PBEsol gives In3Ga2As2Sb3 (I-4m2, no. 119) a single-crystal elastic constant C44 of 31.73 GPa, a Poisson's ratio from the Hill-averaged bulk and shear moduli of 0.290, a theoretical Vickers hardness (Hv, empirical model) of 3.704 GPa, a polycrystalline longitudinal elastic wave velocity vl of 3.847 km s⁻¹, a transverse acoustic velocity vT in polycrystalline form of 2.091 km s⁻¹ and a θD^el of 224.6 K.

r2SCAN gives a neutral Sb antisite on the Se site (Sb(Se)) in Cu3SbSe4 (P-43m, no. 215) (32-atom cell) a mean outward relaxation of the nearest neighbours around the defect of 0.112 Å and a displacement d_max of the most displaced host atom of 0.168 Å.

revTPSS gives θ-Al2O3 (C2/m, no. 12) (remark: doubtful: it includes the strain energy of another functional's geometry) a formation enthalpy of -3.06 eV atom⁻¹. In the lab, Al2O3 (hexagonal, R-3c) shows a formation enthalpy of -1675 kJ/mol (298.15 K).

HSE06 gives a neutral W monovacancy (V(W)) in WPt5 (Cmmm, no. 65) (36-atom cell) a mean density of states in a window of roughly ±0.4 eV centred on EF of 0.675 states/eV per atom.

PET-OMat-S (machine-learned potential) gives the (001) surface of Ir8Al (I4/mmm) (5.8 Å film) a γ_surf of 2.64 J/m^2.

rVV10 predicts that a 2D sheet of SiC (R3m, no. 160) (3 layers) (remark: doubtful) has an ionization energy of 4.55 eV. Measurements on SiC (phase not stated) find an ionisation energy of 6.46 eV (p-type; sum of electron affinity and band gap).

GW (G0W0@r²SCAN) gives LiN3(11-20) (R-3m, no. 166) (8.1 Å film) (remark: doubtful) a computed energy band gap of 7.80 eV.

HISS predicts that K2MnHgCl6(110) (P-1, no. 2) (14.4 Å film) (remark: not the ground state; doubtful: it includes the strain energy of another functional's geometry) has a γ_surf of 0.01 J/m^2.

PBEsol predicts that Ca at the Rh position (Ca(Rh)) in Ti2Rh (I4/mmm, no. 139) (1 in 9) has a mean density of states in a window of roughly ±0.4 eV centred on EF of 0.826 states/eV per atom.

PBEsol+SOC predicts that Bi at the Ti position (Bi(Ti)) in ilmenite-type NiTiO3 (1 in 8) (remark: not the ground state) has a total magnetization of the cell of 15.06 μB, a max. atomic spin moment ms of 1.488 μB and a largest single-atom μ_orb (magnitude) of 0.146 μB.

PBEsol gives Cd3Zn2S2Te3 (Imm2, no. 44) a transverse acoustic velocity vT in polycrystalline form of 1.810 km s⁻¹ and a θD^el of 200.6 K.

PBEsol predicts that a (11-20)-oriented surface of hematite (Fe2O3) (7.0 Å film) has a total magnetic moment per atom of 0.94 μB/atom.

optB88-vdW gives Ga at the Co position (Ga(Co)) (site 4 of 4) in Co7Cu (R-3m, no. 166) (14.3% Ga) a mean density of states in a window of roughly ±0.4 eV centred on EF of 1.031 states/eV per atom, a spin polarisation in the vicinity of the Fermi level of -61.62 %, a total magnetization of the cell of 9.424 μB and a max. atomic spin moment ms of 1.650 μB.

PET-OMAD-S (machine-learned potential) gives a neutral C interstitial defect (C(i)) in SrZn (Pnma, no. 62) (32-atom cell, Sr-rich) a defect formation enthalpy ΔHf of 1.73 eV.

r²SCAN-L gives Sr5Al6 (P-6m2, no. 187) a mean density of states in a window of roughly ±0.4 eV centred on EF of 0.601 states/eV per atom.

HSE06 predicts that the (11-20) surface of TiTaW (P3m1) (4.5 Å film) has a computed energy band gap of 0.00 eV.